DFT results

Cu3Nb2O8 (P-1) by r²SCAN and HSE06 -> highest polar LO phonon frequency 865 cm^-1
In2CuAgS4 (I-4, no. 82) by r²SCAN+SOC (remark: The undoped crystal's own electrons and holes change the coefficient by 10 μV/K or more up to 10¹⁹ per cm³ at 600 K and up to 10¹⁹ at 900 K, and the second set's often at heavier doping and lower temperature too. Those values, of which some even have their sign reversed, hang on the gap, and on giving electrons and holes the same relaxation time. r2SCAN usually makes a gap too narrow. HSE06 gives these bands a gap of 1.26 eV) -> intrinsic Saa(300 K) -612 μV K⁻¹, intrinsic Saa(600 K) -292 μV K⁻¹, intrinsic Saa(900 K) -194 μV K⁻¹, intrinsic c-axis thermopower at 300 K -560 μV K⁻¹, intrinsic c-axis thermopower at 600 K -281 μV K⁻¹, intrinsic c-axis thermopower at 900 K -187 μV K⁻¹